Calculated properties

[r2SCAN with semicore states] InGaZnO4 (amorphous, quench rate = 3 K/ps), In atom (bonded to 5 O at 2.10 to 2.18 Å), defect-free, quenched sample 6 (remark: such values missed their lab check, which had only other elements; a learned potential made the glass): ¹¹⁵In C_Q = 354 MHz
[DD-r2SCAN] ZrHfO4 in Pc, Sb dopant on a Hf site, net spin 1 μB at charge -2 and 0 μB at charge -3, in a metastable form at charge -3 (remark: one charge is never the lowest (negative U); the same atoms are lower as another defect): (2-/3-) level relative to the valence band maximum = 5.36 eV, (2-/3-) level's depth below the conduction band minimum = 0.97 eV
[LAK on r2SCAN geometries] amorphous GaZnO_x (Ga/Zn = 1/2), O atom (bonded to 4 Zn; 3.77 Å from the defect) at interstitial H (charge -1; as a hydroxyl; nearest metals Ga at 2.5 Å, Zn at 2.6 Å, Ga at 2.7 Å, Zn at 2.7 Å and Zn at 2.7 Å) (remark: such values missed their lab check; a learned potential made the glass; metals trap two of the electrons, and in HSE06 such forms are almost never as stable as charge +1): NQCC C_Q for ¹⁷O = 1.68 MHz
[ωB97X-D3(BJ)] gas-phase ligand exchange Nb((CH3)3CN)(N(CH3)2)3 + SiH2I2 → Nb((CH3)3CN)(N(CH3)2)2I + SiH2IN(CH3)2: reaction entropy change ΔS at 298 K and a pressure of 1 bar = 12.7 J/(mol K), change in zero-point energy on reaction = 4.4 kJ mol⁻¹
[harmonic transition-state theory on r2SCAN+rVV10//rev-vdW-DF2] reaction Ni(Me-amd)2* → Ni(CH3NC(CH3)NCH2)(Me-amd)* + H* on Ni/Si-terminated NiSi(111) precovered with 1.3 Me-amd per nm², 1.54 nm² cell, Me-amd: N,N'-dimethylacetamidinate (remark: the same calculation in rev-vdW-DF2 missed its lab check on clean surfaces' barriers; may be too fast, as any rise to the separated fragments isn't counted): log₁₀ of the forward rate constant kf (s⁻¹) at 200 °C = 4.7, log₁₀ of the forward rate constant kf (s⁻¹) at 300 °C = 6.2, log₁₀ of the forward rate constant kf (s⁻¹) at 400 °C = 7.2, base-10 logarithm of the reaction probability per incident gas molecule at 300 °C, if not blocked by the layer = 0.0
[RPBE//rev-vdW-DF2] reaction HCOOH* → HCO* + OH* on Ru(10-15) precovered with 1.2 dmbd per nm², 1.69 nm² cell, dmbd: 2,3-dimethylbutadiene (remark: not checked against measurements; an adsorbed state may be short-lived): reaction energy E_rxn, non-interacting separate adsorbates = -0.83 eV
[harmonic transition-state theory on optB88-vdW//rev-vdW-DF2] elementary step cyclo[CH(O)CHCHCHCHCH]* + O* -> cyclo[CCHCHCH(O)CHCH]* + OH* on the Ir(100) surface (remark: the same calculation in rev-vdW-DF2 missed its lab check on barriers; the barrier may be too low, as DFT didn't follow the whole path; a lower minimum lies just before the saddle): log10 of the forward rate constant in s⁻¹ at 200 °C, per site at unit coverages = 0.1, log10 of the forward rate constant in s⁻¹ at 300 °C, per site at unit coverages = 2.3, log10 of the forward rate constant in s⁻¹ at 400 °C, per site at unit coverages = 3.9
[PBEsol ΔSCF on r2SCAN+rVV10 geometries] Si0.5Ge0.5(100)-(2×1) with the dangling bond of every dimer atom saturated by one Cl, C atom (in CH3; bonded to 3 H, and to Si of the surface) of reacted AlMe2Cl (split into CH3AlCl2 (with Cl from the slab, on Cl) and CH3 (on Si)), coverage 0.82 per nm² (remark: its lab check passed, but had no case like this; one random arrangement of the alloy; other products may be lower): BE(C 1s) relative to E_vac of the surface prior to adsorption (single-line experimental calibration) = 288.97 eV